DFT-PBEsol predicts that In replacing Ni (InNi) in Sr3NiIrO6 (#167) (1 out of 4) (remark: doubtful: the moment doesn't fit the electron count, so bands are partly filled on this k-mesh) has a density of states within about 0.4 eV of the Fermi level of 0.512 states/eV per atom, a spin polarisation near the Fermi level of -0.77 %, a net spin moment of the cell of 3.546 μB and a largest spin moment on one atom of 1.289 μB. DFT-HSE06 predicts that a neutral Sn vacancy (site 1 of 2) in MgIn12Sn3 (P4/mmm) (32-atom cell) has a density of states within about 0.4 eV of the Fermi level of 0.396 states/eV per atom. DFT-r2SCAN predicts that neutral Ta on the Zr site (TaZr) (site 3 of 3) in Zr3TaWC5 (#8) (calculated in a cell of 30 atoms) has a density of states within about 0.4 eV of the Fermi level of 0.256 states/eV per atom. DFT (LDA) predicts that ordered YHf0.5Zr0.5N2 (#10) (remark: doubtful) has a density of states within about 0.4 eV of the Fermi level of 0.265 states/eV per atom. DFT-r2SCAN predicts that Fe substituting for Ru in RuB (Immm) (25% Fe) has a density of states within about 0.4 eV of the Fermi level of 0.374 states/eV per atom. N12 predicts that HfNbN2 (Pbcm) has a density of states within about 0.4 eV of the Fermi level of 0.322 states/eV per atom. MS0 predicts that Ca4Cu3Zn (Pmm2) has a density of states within about 0.4 eV of the Fermi level of 0.571 states/eV per atom. HSE12 predicts that Nb3Mo3PbSi (R3) has a density of states within about 0.4 eV of the Fermi level of 0.311 states/eV per atom. vdW-DF2 predicts that In replacing Si (InSi) (9-fold site) in ScRh3Si7 (#167) (1 out of 28) has a density of states within about 0.4 eV of the Fermi level of 0.138 states/eV per atom. DFT-HSE06 gives BaZn2Al5 (#71) a density of states within about 0.4 eV of the Fermi level of 0.233 states/eV per atom. DFT-PBEsol gives ordered PdSe0.875S0.125 (#1) a density of states within about 0.4 eV of the Fermi level of 0.375 states/eV per atom and an energy of mixing from PdSe and PdS in the P42/m structure of 3.520 meV/atom. rMS-RPBEl gives Pd replacing Rh (PdRh) (site 1 of 2) in RhAl2 (#189) (5.56% Pd doping) a density of states within about 0.4 eV of the Fermi level of 0.297 states/eV per atom.